Computed values

According to r2SCAN, TiNiP (space group Pnma) has an elastic modulus c$_{44}$ of 126 GPa, an elastic modulus c$_{55}$ of 99.4 GPa and an elastic modulus c$_{66}$ of 108 GPa.
According to r2SCAN, Ca$_{3}$GaGe$_{3}$ (space group Imm2) has an elastic modulus c$_{11}$ of 125 GPa, an elastic modulus c$_{12}$ of 25.3 GPa, an elastic modulus c$_{13}$ of 27.1 GPa, an elastic modulus c$_{22}$ of 93.6 GPa, an elastic modulus c$_{23}$ of 19.6 GPa and an elastic modulus c$_{33}$ of 119 GPa.
According to r2SCAN, Ba2Pt6GaB (space group R-3m) has an elastic modulus c$_{11}$ of 143 GPa, an elastic modulus c$_{12}$ of 91.0 GPa, an elastic modulus c$_{13}$ of 117 GPa, an elastic modulus c$_{33}$ of 168 GPa, an elastic modulus c$_{44}$ of 38.8 GPa and an elastic modulus c$_{14}$ of -12.0 GPa.
According to r2SCAN, V$_{2}$O$_{5}$ (space group Cc) has an elastic modulus c$_{44}$ of 12.9 GPa, an elastic modulus c$_{55}$ of 39.4 GPa, an elastic modulus c$_{66}$ of 44.9 GPa, an elastic modulus c$_{15}$ of -41.4 GPa, an elastic modulus c$_{25}$ of -0.8 GPa and an elastic modulus c$_{35}$ of -28.5 GPa.
At the r2SCAN level, Ba$_{3}$In$_{4}$Ge$_{2}$ (space group C2/m) shows an elastic modulus c$_{11}$ of 61.7 GPa, an elastic modulus c$_{12}$ of 23.4 GPa, an elastic modulus c$_{13}$ of 15.6 GPa, an elastic modulus c$_{22}$ of 80.8 GPa, an elastic modulus c$_{23}$ of 20.1 GPa and an elastic modulus c$_{33}$ of 79.9 GPa.
At the r2SCAN level, G-phase Nb$_{6}$Fe$_{16}$Si$_{7}$ shows an elastic modulus c$_{11}$ of 284 GPa, an elastic modulus c$_{12}$ of 129 GPa and an elastic modulus c$_{44}$ of 94.8 GPa.
At the r2SCAN level, GdCrOSe$_{2}$ (space group C2/m) shows an elastic modulus c$_{46}$ of 0.7 GPa.
According to r2SCAN, ZrBi (space group P2$_{1}$3) has an elastic modulus c$_{11}$ of 184 GPa, an elastic modulus c$_{12}$ of 53.9 GPa and an elastic modulus c$_{44}$ of 40.3 GPa.